First-principles data

TiCrRu5Ir in Amm2, at 4 GPa | PET-OMat-S (machine-learned potential) | min. optical phonon freq. at Γ (imag. as negative) 100.9 cm^-1
strontium copper hydride (SrCuH3) in Cmc2_1, no. 36 | GGA-PBEsol | min. optical phonon freq. at Γ (imag. as negative) 99.21 cm^-1